Formula & Space group & System & Theory & Remark & Computed smallest direct gap [eV] \\
\hline
FeO$_4$ & C2/c, No. 15 & - & r2SCAN+rVV10 & - & 0.822 \\
PbGe$_2$SiS$_5$ & Cm, No. 8 & - & HSE06@PBE & - & 1.784 \\
Cd3Hg2Zn2Te7 & R3m & - & PW91 & - & 0.266 \\
TiMoSTe$_3$ & P3m1, No. 156 & uniaxially strained by -2.25% along [0001], zero transverse strain & r2SCAN+rVV10 & doubtful: the gap is so narrow that the bands may be crossed or inverted & 0.364 \\
W2Mo2S3Se5 & P3m1 & -1.5% biaxial strain in the (0001) plane & optB88-vdW & - & 1.353 \\
ordered LuGa$_{0.5}$Al$_{0.5}$O$_3$ & P$\bar{6}$m2, No. 187 & - & PBE0@PBE & - & 6.012 \\
LaYAl$_2$O$_6$ & R32, No. 155 & sheared by +3.6% between the [1$\bar{1}$00] and [0001] axes & HSE06@PBE & - & 5.905 \\
GaAlSb2 & R3m & - & hybrid DFT (HSE06) & - & 0.825 \\